At the DFT (r2SCAN) level, SnGe<sub>12</sub>C<sub>3</sub> in Pm, no. 6 shows a mean distance from the C site to its 4 nearest neighbours of 2.113 Å. At the DFT (r2SCAN) level, Sn5C4Si in Cm shows a mean distance from the C site to its 4 nearest neighbours of 2.113 Å. According to DFT (r2SCAN), Sn2C7Si in Cm has a mean distance from the C site to its 4 nearest neighbours of 1.850 Å.